Simulation summary

TaYGe (#139), neutral tantalum vacancy defect, 30-atom cell / HSE06 / density of states within about 0.4 eV of the Fermi level: 0.678 states/eV per atom
SnSi2Ge3C2 (#25) / r²SCAN / density of states within about 0.4 eV of the Fermi level: 0.268 states/eV per atom
AlSnS2 (R-3m), neutral Al-on-Sn antisite, 28-atom cell / r²SCAN / density of states within about 0.4 eV of the Fermi level: 0.147 states/eV per atom
HfPdGe (P63mc), neutral Pd-on-Ge antisite, 36-atom cell / PBEsol / density of states within about 0.4 eV of the Fermi level: 0.378 states/eV per atom
Sc6Sn2N (Fm-3m) / r²SCAN+SOC / density of states within about 0.4 eV of the Fermi level: 1.031 states/eV per atom
AuIr2Te4 (#227) / GAM / density of states within about 0.4 eV of the Fermi level: 0.412 states/eV per atom
CuAg (#166), cadmium substituting for silver (site 3 of 3), 20% Cd / rVV10 / density of states within about 0.4 eV of the Fermi level: 0.286 states/eV per atom
Cu6CaO8 (#225), neutral copper vacancy defect, 30-atom cell / LDA / density of states within about 0.4 eV of the Fermi level: 0.514 states/eV per atom
Sr2PtPd3Ga4 (P-4m2), neutral Pd vacancy (4-fold site), 30-atom cell / TPSS / density of states within about 0.4 eV of the Fermi level: 0.492 states/eV per atom
Cu2Au4Sr3 (#12), manganese substituting for copper, 1 in 6 / HSE06 / density of states within about 0.4 eV of the Fermi level: 0.346 states/eV per atom / spin polarisation near the Fermi level: -2.12 % / net spin moment of the cell: 4.673 μB / largest spin moment on one atom: 4.563 μB
Co4Zr3Ge2Si2 (#71), neutral zirconium vacancy defect (12-fold site), 33-atom cell / r²SCAN+rVV10 / density of states within about 0.4 eV of the Fermi level: 0.722 states/eV per atom
IrTiP (#62) / HSEsol / density of states within about 0.4 eV of the Fermi level: 0.194 states/eV per atom
Sc3S4 (#139), neutral scandium vacancy defect (site 2 of 2), 35-atom cell / PBEsol / density of states within about 0.4 eV of the Fermi level: 0.167 states/eV per atom
Ca2RuNiGe2 (P-4m2), neutral Ge-on-Ru antisite, 24-atom cell / r²SCAN+rVV10 / density of states within about 0.4 eV of the Fermi level: 0.529 states/eV per atom
CoRh2ScB (#123) / PBEsol / density of states within about 0.4 eV of the Fermi level: 0.551 states/eV per atom / spin polarisation near the Fermi level: -40.97 % / largest spin moment on one atom: 0.797 μB
MnNiSTe (R3m), neutral Te vacancy, 28-atom cell / optPBE-vdW / density of states within about 0.4 eV of the Fermi level: 0.647 states/eV per atom / spin polarisation near the Fermi level: 32.62 % / net spin moment of the cell: 23.3 μB / largest spin moment on one atom: 3.661 μB
CaC2-type YC2, selenium substituting for carbon, 1 in 16 / optB88-vdW / density of states within about 0.4 eV of the Fermi level: 0.254 states/eV per atom
purple plague (Al2Au) (#225), bismuth substituting for aluminum, 1 in 32 / SG4 / density of states within about 0.4 eV of the Fermi level: 0.314 states/eV per atom
SnNb14Ta (#123), neutral tantalum-on-niobium antisite (site 2 of 5), 32-atom cell / PBEsol / density of states within about 0.4 eV of the Fermi level: 1.129 states/eV per atom
NpSi2 (#15), calcium substituting for neptunium, 1 in 8 / PBEsol / density of states within about 0.4 eV of the Fermi level: 1.693 states/eV per atom / spin polarisation near the Fermi level: 9.01 % / net spin moment of the cell: 3.884 μB / largest spin moment on one atom: 3.367 μB
AuYSi (#36) / HSE06 / density of states within about 0.4 eV of the Fermi level: 0.340 states/eV per atom
In3PtMg12 (#123), neutral indium interstitial, 32-atom cell / HSE06 / density of states within about 0.4 eV of the Fermi level: 0.344 states/eV per atom
PtIr2Sc4 (#166), neutral scandium vacancy defect (11-fold site), 28-atom cell / PBEsol / density of states within about 0.4 eV of the Fermi level: 0.544 states/eV per atom
Ti2Ru3RhAl2 (Pmm2), neutral Rh vacancy, 32-atom cell / BLYP / density of states within about 0.4 eV of the Fermi level: 0.367 states/eV per atom